Computed values

We ran DFT-r2SCAN on the (0001) facet of Mn<sub>3</sub>Ge (P6<sub>3</sub>/mmc, No. 194) (4.1 Å thick layer) and found that its DOS within ~0.2 eV of E<sub>F</sub> is 0.951 states/eV per atom, its spin polarization around the Fermi energy is 36.46 % and its maximum site-projected spin moment is 2.805 μB.
When a (10-10) slab of TiTaAl (thickness ≈ 8 Å) is calculated with DFT-PBEsol, the DOS within ~0.2 eV of E<sub>F</sub> is 0.939 states/eV per atom.
When the (110) facet of TiTa<sub>4</sub>Mn<sub>5</sub> (P4/mmm, No. 123) (6.4 Å thick layer) is calculated with DFT-PBEsol, the DOS within ~0.2 eV of E<sub>F</sub> is 1.071 states/eV per atom, the spin polarization around the Fermi energy is -35.78 % and the maximum site-projected spin moment is 1.781 μB.
When PdPb<sub>2</sub> (I4/mcm, No. 140) is calculated with DFT-PBEsol, the DOS within ~0.2 eV of E<sub>F</sub> is 0.489 states/eV per atom.